Calculated properties

- BaAg3Sb2 (P6/mmm): r²SCAN volume 26 Å³/atom
- CsCoTi2O6 (C2/m): r2SCAN+rVV10 density 4.65 g/cm³, energy above competing phases 22 meV/atom, cohesive energy 5.96 eV/atom